First-principles data

| formula | space group | theory | remark | energy of mixing from FeCo2Ge2 and FeCo2Si2 in the Pmma structure [meV/atom] |
|---|---|---|---|---|
| orthorhombic ordered FeCo2Si0.5Ge1.5 | Pmm2 | DFT-r2SCAN | doubtful: it includes the strain energy of another functional's geometry | 3.172 |